Computed values

Ag5 Ca1 [F4̄3m], neutral calcium-site vacancy, 24 atoms per supercell / GGA-PBEsol (remark: doubtful) / electronic density of states near the Fermi level (within about 0.4 eV): 0.304 states/eV per atom
C5 Si4 Ti1 [Cm], aluminum atom occupying a silicon lattice site (site 4 of 4), substituted fraction x = 1/12 / r²SCAN / calculated largest gap near E_F: 1.583 eV / calculated electronic gap between occupied and empty levels: 0.000 eV
C3 Sc4 [I4̄3d], strontium atom occupying a scandium lattice site, substituted fraction x = 1/16 / r²SCAN / cell parameter a: 7.310 angstrom / average of the 3 shortest interatomic distances from the doping site: 2.553 angstrom / change in average atomic volume: 3.826 %
S5 Ta1 Te3 W3 [Pm], selenium atom occupying a sulfur lattice site (site 2 of 5), substituted fraction x = 1/10 / r²SCAN+rVV10 / electronic density of states near the Fermi level (within about 0.4 eV): 0.312 states/eV per atom